Computed values

Within r2SCAN+rVV10 on rescaled rev-vdW-DF2 geometries, P_Al in γ-TiAl(110) (Al termination, depth 5.5 Å) (indices of the four-atom cell) (remark: the same calculation in rev-vdW-DF2 missed its lab check on pure metals; the slab may have a lower magnetic state) is found to have a substitution energy (P taken from gaseous PH3 minus 3/2 H2, Al returned to solid Al) of -0.63 eV.

Within HSE06 on r2SCAN geometries, a hydroxyl's H at interstitial H (charge -1; with two electrons trapped on metals) in non-crystalline In–Ga–Zn oxide with [In]:[Ga]:[Zn] = 3:1:1 (remark: such values missed their lab check, which had only other elements; a learned potential made the glass; most sites may ionize in a larger cell; most sites include a lasting rearrangement of the glass; most sites are probably less stable than at charge +1) is found to have a size of the quadrupole coupling C_Q of ²H (mean over 15 sites) of 0.259 MHz, a size of the quadrupole coupling C_Q of ²H (lowest of 15 sites) of 0.178 MHz, a size of the quadrupole coupling C_Q of ²H (highest of 15 sites) of 0.302 MHz, a scatter (1σ) of the size of the quadrupole coupling C_Q of ²H (over 15 sites) of 0.036 MHz, a size of the quadrupole coupling C_Q of ²H (mean over the 5 sites where its O is bonded to 2 In) of 0.278 MHz and a size of the quadrupole coupling C_Q of ²H (mean over the 3 sites where its O is bonded to 2 In and 1 Zn) of 0.231 MHz.

interstitial F in a stack of amorphous SiO2 between Ru(0001) electrodes with 1.1 more O per nm² (1.7 Å from the electrode's outer plane at interface 1, 10.5×10¹³ per cm²) was studied in HSE06 (remark: one site in one model; run without spin; not checked against measurements), where its formation energy at the electrode's Fermi level (against F2 molecules) equals -3.18 eV.

Within HSE06+rVV10 on r2SCAN+rVV10 geometries, Ir adatom on free-standing O-doped 1H-MoSe2 monolayer (one upper-face Se replaced by O) (remark: not checked against measurements; a trap on the path costs more to leave; from below, a trap on the path costs more to leave) is found to have a barrier to pass through the sheet from where it lands (from above) of 0.42 eV and a barrier to pass through the sheet from where it lands (from below) of 0.81 eV.

A surface O atom (bonded to H and 3 Mg, and to Al of the adsorbate; 0.2 Å above the adsorbate-free surface's top heavy atom; one of 3 alike) beside intact adsorbed AlCl3 on hydroxylated MgO(111) surface with 13.1 bridging OH groups per nm² (coverage 1.09 per nm²) was studied in HSE06 ΔSCF on r2SCAN+rVV10 geometries (remark: its lab check passed, but had no case like this), where its core-level O 1s binding energy (from the vacuum level of the adsorbate-free surface, calibrated to one measured line) equals 534.52 eV and its core-level O 1s binding-energy shift (relative to the substrate's own line) equals 2.44 eV.

Within r2SCAN, F_i in amorphous InGaZnO4 generated with a cooling rate of 3 K/ps (at a site where it rests at charge -1 as a fluoride ion, with F bonded to Zn at 1.97 Å, Zn at 2.06 Å, Fermi level at the conduction band minimum, against ½F2) (remark: a learned potential made the glass; not checked against measurements; one site in one model) is found to have a formation energy (charge -1) of -3.20 eV.

the gas-phase dissociative ionization e⁻ + Zn(acac)2 → Zn(acac) + acac⁺ (rearranged) + 2 e⁻ (acac: acetylacetonato) was studied in r2SCAN-D4//ωB97X-D3(BJ) (remark: not checked against measurements), where its thermochemical threshold energy at 0 K equals 12.62 eV.

the gas-phase reaction [AlCl2Br]2 → 2 AlCl2Br was studied in a collision-limit estimate on ωB97M(2)//PBE0-D3(BJ) (remark: not checked against measurements), where its log10 of an upper bound on the high-pressure rate constant in s⁻¹ (200 °C) equals 5.5, its log10 of an upper bound on the high-pressure rate constant in s⁻¹ (300 °C) equals 7.9 and its log10 of an upper bound on the high-pressure rate constant in s⁻¹ (400 °C) equals 9.6.